{"formula": "U2Mn3Si5", "sg": "P4/mnc", "xc": "r2SCAN", "U 6d PDOS at EF (states/eV/U atom)": 0.33, "U 5f PDOS at EF (states/eV/U atom)": 1.57, "Mn 3d PDOS at EF (states/eV/Mn atom)": 0.87, "Si 3p PDOS at EF (states/eV/Si atom)": 0.14}
{"formula": "Ca₂InVO₆", "sg": "P2₁/c", "xc": "r2SCAN", "first-neighbor distance r(V–O) [Å]": 1.88, "first-neighbor distance r(In–O) [Å]": 2.14, "first-neighbor distance r(Ca–O) [Å]": 2.32}